Computed values

Calculations on the (010) surface of Ruddlesden-Popper Sr2TiO4 (space group I4/mmm) with r2SCAN meta-GGA yield an ionization potential of 4.10 eV.
With r2SCAN meta-GGA, we obtain for Zr₃RuSi₃ (space group Pnma, #62) a density of 6.40 g/cm³, an energy above competing phases of 14 meV/atom, a cohesive energy of 6.31 eV/atom and a states at Fermi level of 0.51 per eV per atom.
Calculations on ZrSnO₄ (space group P2/c, #13) (element: O) with r2SCAN meta-GGA yield a mean screening shift of O 1s of 1.60 eV.
With an estimate of Ce³⁺'s light (r2SCAN+U ΔSCF and a learned potential's force constants, scaled to measurement), we obtain for SrCa₂O₃ (space group P3̄m1, #164) an estimated energy of Ce³⁺'s 5d-4f emission of 2.04 eV.
Calculations on CaCTeO₅ (space group Pbca, #61) with HSE06 hybrid DFT yield a calculated least direct gap of 5.45 eV.
With r2SCAN meta-GGA, we obtain for TaMoN (space group P4/nmm, #129) an elongation of the equilibrium shape of 1, a flatness of the equilibrium shape of 1.74, a share of the equilibrium shape on its main form of face of 47 %, a mean surface energy of the equilibrium shape of 2.10 J/m², a formation energy of a 5 nm particle of -0.649 eV per atom and a sphericity of the equilibrium shape of 0.82.
With r2SCAN meta-GGA, we obtain for the (201) HfIr₂ surface (space group Cmmm, #65) a work function of 3.96 eV.
With r2SCAN meta-GGA, we obtain for FePt2 (space group I41/amd) a largest atomic moment of 3.41 μB, a magnetisation of 1.08 T, a size of the spin polarisation at Fermi level of 32 % and a lead of parallel spins over the best other order of 12 meV per magnetic atom.
With HSE06 hybrid DFT, we obtain for Cu₄SnP₁₀ (space group R3m, #160) a calculated band gap of 1.04 eV.
Calculations on Ba₃Sc₂F₁₂ (space group P4/mbm, #127) with HSE06 hybrid DFT yield a calculated least direct gap of 8.61 eV and a calculated band gap with spin-orbit coupling of 8.60 eV.
Calculations on Sr₃SnV₁₂O₃₂ (space group Cm, #8) with r2SCAN+U yield a shear modulus of 30 GPa and a Young's modulus of 75 GPa.
Calculations on LaCu₂Cd₉ (space group I4₁/amd, #141) with r2SCAN meta-GGA yield a shear modulus of 39 GPa and a Young's modulus of 99 GPa.
With r2SCAN meta-GGA, we obtain for Ba₇LuAl₁₆O₃₂ (space group P1, #1) a volume of 14.8 Å³ per atom.
Calculations on Ca₈La₈Co₇Nb₈VO₄₈ (space group P1, #1) with r2SCAN+U yield a bulk modulus of 159 GPa.
Calculations on Li₃Rh₂In₃ (space group R3m, #160) with r2SCAN meta-GGA yield a volume of 16.3 Å³ per atom.
Calculations on Ba₄Fe₄O₁₁ (space group P1, #1) with r2SCAN meta-GGA yield a bulk modulus of 102 GPa.